Calculated properties

bare (110)-oriented Mo, band of the bend of CH bonded to two C and Ru (mixed with the C-C stretch of CH bonded to two C and Ru; the 3rd highest in wavenumber of 6 such; 2 modes per cell) at the reacting site after the step RuCp2 → Ru(C5H5)* + C5H5*, 1.1 nm² cell by rev-vdW-DF2 (remark: not checked against measurements; the product may have lower forms) -> infrared intensity (per cell, field normal to the surface) 0.2 km/mol
α-cristobalite SiO₂(101) surface with 4.9 single silanol groups per nm², band of the O-H stretch of OH bonded to Si and Sn (one mode per cell) at the reacting site before the step Sn-O-H* + HfCl4 → Sn-O-HfCl3* + HCl (earlier: SnCl4 binds at O-H and loses Cl as HCl, then H2O replaces the grafted group's Cl with OH, releasing HCl (three times)), 1.6 nm² cell by r²SCAN+rVV10 (remark: not checked against measurements) -> infrared intensity (per cell, field normal to the surface) 11 km/mol
otherwise H-covered Si(001)-2×1, band of the Ge-H stretch of GeH bonded to three Si (one mode per cell) at the reacting site before the step Br* + H* → HBr(g) (at neighbouring atoms of two dimers in one row (Ge-Br and Ge-H)), 2.4 nm² cell by rev-vdW-DF2 (remark: not checked against measurements) -> infrared intensity (per cell, field normal to the surface) 17 km/mol
bare (100)-oriented Cu, band of the umbrella of CH3 bonded to Si (3 modes per cell) at the reacting site after the step SiMe3(NMe2) → SiMe3* + NMe2*, 1.0 nm² cell by r²SCAN+rVV10 (remark: not checked against measurements; the product may have lower forms) -> infrared intensity (per cell, field normal to the surface) 1.5 km/mol
hydroxylated α-Al2O3(0001), with 15.3 bridging OH per nm², band of the O-H stretch of OH bonded to two Al (the higher in wavenumber of 2 such; 3 modes per cell) at the reacting site before the step Ru(dmbd)(CO)3 → Ru(dmbd)(CO)2* + CO (dmbd = 2,3-dimethylbutadiene), 1.4 nm² cell by r²SCAN+rVV10 (remark: not checked against measurements) -> infrared intensity (per cell, field normal to the surface) 38 km/mol
bare (0001)-oriented Ru, band of the skeletal bend at C bonded to O, two Ru and W (mixed with the skeletal bend at Ru bonded to C, O and 9 Ru; the 3rd highest in wavenumber of 3 such; one mode per cell) at the reacting site before the step W(CO)5* → W(CO)4* + CO* (earlier: W(CO)6 dissociates at its bond to CO), 1.0 nm² cell by DFT (PBEsol) (remark: not checked against measurements) -> infrared intensity (per cell, field normal to the surface) 1.9 km/mol
hydroxylated monoclinic HfO2(001), with 7.6 bridging OH per nm², band of the O-H stretch of OH bonded to two Hf and Mo (one mode per cell) at the reacting site before the step O-H* + O-MoO2Cl* → (O)2MoO2* + HCl (earlier: MoO2Cl2 binds at O-H and loses Cl as HCl), 1.1 nm² cell by DFT (PBEsol) (remark: not checked against measurements; rough, from few k-points) -> infrared intensity (per cell, summed over both in-plane directions) 170 km/mol
amorphous InGaZnO₄ with 6.9 OH/nm², band of the bend of OH bonded to Ga (the lower in wavenumber of 2 such; one mode per cell) at the reacting site after the step O-GaMe2* + H2O → O-GaMe(OH)* + CH4 (earlier: GaMe3 binds at O-H and loses Me as CH4), 1.2 nm² cell by r²SCAN+rVV10 (remark: not checked against measurements; one small patch, and a learned potential made the glass; the product may have lower forms) -> infrared intensity (per cell, field normal to the surface) 13 km/mol
β-Si₃N₄(0001) covered with NH₂ (6.0 nm⁻²) and NH (6.0 nm⁻²), band of the wag of NH2 bonded to Si (mixed with the bend of NH bonded to two Si; one mode per cell) at the reacting site after the step Ru(chd)(CO)3 → Ru(chd)(CO)2* + CO (chd = 1,3-cyclohexadiene), 1.5 nm² cell by DFT (PBEsol) (remark: not checked against measurements; the product may have lower forms; less sure, as it couples to atoms that were held) -> infrared intensity (per cell, field normal to the surface) 5.2 km/mol